Calculated properties

Calculations on MgZn3Se4 (No. 215) with DFT-HSE06 yield an elastic constant C44 of 34.69 GPa, a Poisson's ratio (Hill average) of 0.314, a longitudinal speed of sound in a polycrystal of 4.455 km/s, a transverse speed of sound in a polycrystal of 2.319 km/s and an elastic Debye temperature of 268.3 K.

With r2SCAN+SOC, we obtain for RaMgPH (P3m1) a mean electron mass of 0.38 m_e.

Calculations on Hf3PtSe8 (P-3m1) with r2SCAN+SOC yield a theoretical smallest direct gap of 1.240 eV.

With DFT-PBEsol, we obtain for SrGeF6 (No. 225) ((111)-plane biaxial strain: +2.4%) an energy relative to the unstrained cell of 2.429 meV/atom and a mean in-plane stress, positive in tension of 0.889 GPa.

With DD-RSH-CAM, we obtain for Ba2Ag5BiS6 (No. 12) a theoretical band gap of 2.4 eV.

Calculations on Ba3OS2 (No. 164) with SevenNet-0 (machine-learned potential) yield a volume of 29 Å³/atom.

Calculations on MgHgS2 (No. 160) with DFT (LDA) yield an energy of formation of -0.9 eV/atom.

With DFT-PBEsol, we obtain for Be4SO3 (Amm2) (+1% biaxial strain in the (001) plane) a volume of 9 Å³/atom.

Calculations on ZrPt8 (No. 139) with DFT-r2SCAN yield an energy of formation of -0.5 eV/atom.

With DFT-PBEsol, we obtain for HfZnGa2 (No. 123) a phonon-limited resistivity at 300 K of 8 μΩ cm.

Calculations on Y6In2O (No. 225) with DFT-r2SCAN yield a lattice constant a of 9.688 Å, a density of 5.691 g/cm³ and a mean distance to the nearest neighbour of 2.618 Å.

Calculations on MnCo4Ga3 (No. 166) ((0001)-plane biaxial strain: -1.2%) with DFT-PBEsol yield a density of states within about 0.2 eV of the Fermi level of 0.522 states/eV per atom, a spin polarisation near the Fermi level of 52.28 %, a largest spin moment on one atom of 2.857 μB, an energy relative to the unstrained cell of 4.449 meV/atom and a mean in-plane stress, positive in tension of -5.364 GPa.

With DFT-r2SCAN, we obtain for Ti2Rh (No. 139) an energy of formation of -0.7 eV/atom.

With DFT-r2SCAN, we obtain for CaZnSi (No. 109) a density of states within about 0.2 eV of the Fermi level of 0.389 states/eV per atom, a Drude plasma energy (mean over directions) of 3.407 eV, a Drude plasma energy (in the basal plane) of 4.028 eV, a Drude plasma energy (along c) of 1.540 eV, a resistivity times mean free path, ρλ (mean over directions) of 22.52 10⁻¹⁶ Ω m² and a resistivity times mean free path, ρλ (in the basal plane) of 16.61 10⁻¹⁶ Ω m².

With PET-MAD-S 1.6 (machine-learned potential), we obtain for In5GaAs3PSb2 (P1) (-2.4% biaxial strain in the (010) plane) a lowest optical phonon at the zone centre (negative if imaginary) of 42.81 cm⁻¹.

With DFT-r2SCAN, we obtain for Cd3Hg2STe4 (No. 44) (remark: without LO-TO splitting) a top optical phonon of 228 cm-1.